According to DFT-r2SCAN, ThCo$_2$Ga$_2$ in I4/mmm has a density of 9.46 g/cm³, an energy above competing phases of 60 meV/atom, a cohesive energy of 4.60 eV/atom and a states at Fermi level of 0.62 per eV per atom.

At the r²SCAN+rVV10 level, BaAu$_2$SnS$_4$ in C222$_1$ shows a density of 6.40 g/cm³, an energy above competing phases of -12 meV/atom and a cohesive energy of 4.09 eV/atom. In the lab, it shows a density of 6.418 g/cm³ (X-ray density).

According to DFT-r2SCAN, CsCdGaS$_3$ in P222$_1$ has a density of 3.82 g/cm³ and an energy above competing phases of 180 meV/atom.

At the r²SCAN+rVV10 level, TiMnIr2 in Fm-3m shows a density of 14.10 g/cm³, an energy above competing phases of -49 meV/atom, a cohesive energy of 6.66 eV/atom and a states at Fermi level of 0.11 per eV per atom.